trigonal bismuth oxysulfide (Bi$_{2}$O$_{2}$S) in P$\bar{3}$m1, trigonal, CB electrons | HSE06 with spin–orbit coupling | (S²σ/τ)_max at T = 300 K subject to abs(S) ≥ 100 μV/K: 27 ×10¹⁰ W/(m K² s)